## 4H-SiC, phosphorus–vacancy complex (P_Si–V_C), 4H polytype, charge +2, spin 1/2, on the quasi-cubic site of C and the quasi-cubic site of Si, about C3v symmetry, nucleus: C with 4 Si at 1.85 to 1.90 Å, 4.87 Å from the atom with the most spin, mean of 3 alike
HSE results
principal ¹³C hyperfine value (smallest in size): 10.3 MHz
principal ¹³C hyperfine value (middle in size): 10.6 MHz
principal ¹³C hyperfine value (largest in size): 19.1 MHz
core-polarization part of the isotropic ¹³C hyperfine coupling: -2.71 MHz

## C in #227, boron–vacancy complex (B_C–V_C), charge -1, spin 1, about C3v symmetry, nucleus: C with 4 C at 1.54 to 1.55 Å, 2.45 Å from the atom with the most spin, mean of 6 alike
HSE results
principal ¹³C hyperfine value (smallest in size): 12.1 MHz
principal ¹³C hyperfine value (middle in size): 12.2 MHz
principal ¹³C hyperfine value (largest in size): 18.2 MHz
core-polarization part of the isotropic ¹³C hyperfine coupling: -1.84 MHz